Compound; Symmetry; Case; Theory; Density of states within about 0.2 eV of the Fermi level [states/eV per atom]
ScPdAuAg (100); I4̄m2; 8.0 Å film; HSE; 0.543